DFT results

Calculations on ZnNi4O5 [I4/m, #87] with r2SCAN+U yield a largest atomic moment of 1.66 μB, a magnetisation of 0.00 T and a lead of parallel spins over the best other order of -91 meV per magnetic atom.
With r2SCAN+U, we obtain for Ba3SrNiO5 [P4/nmm, #129] a largest atomic moment of 1.61 μB, a magnetisation of 0.00 T and a lead of parallel spins over the best other order of -18 meV per magnetic atom.
Calculations on ordered W0.5Mo0.5F3 [R-3, #148] with r2SCAN+U+rVV10 yield a largest atomic moment of 1.73 μB, a magnetisation of 0.00 T and a lead of parallel spins over the best other order of -7 meV per magnetic atom.
With r2SCAN+U, we obtain for LiNiO2 [I-4m2, #119] a largest atomic moment of 0.96 μB, a magnetisation of 0.00 T and a lead of parallel spins over the best other order of -45 meV per magnetic atom.